tetragonal Hg<sub>2</sub>PoTe (#123), uniaxial strain ∥ [110]: +1%
functional: r²SCAN
remark: without LO-TO splitting
highest phonon wavenumber at q = 0 (without LO–TO splitting): 112 1/cm

orthorhombic Ag<sub>5</sub>Co (#65)
functional: GGA-PBEsol
remark: not the ground state; without LO-TO splitting
highest phonon wavenumber at q = 0 (without LO–TO splitting): 191 1/cm